Simulation summary

crystal, space group, method, result
rhombohedral Te1 Y2 Zn1, R-3m, r²SCAN+rVV10, imaginary part of the dielectric constant due to interband transitions at 3 eV 8.0; imaginary part of the dielectric constant due to interband transitions at 5 eV 7.2
tetragonal In1 Pd9 Zr2, I4mm, r²SCAN, imaginary part of the dielectric constant due to interband transitions at 0.5 eV 42; imaginary part of the dielectric constant due to interband transitions at 0.75 eV 29; imaginary part of the dielectric constant due to interband transitions at 1 eV 26; imaginary part of the dielectric constant due to interband transitions at 1.25 eV 29; imaginary part of the dielectric constant due to interband transitions at 1.5 eV 21; imaginary part of the dielectric constant due to interband transitions at 2 eV 33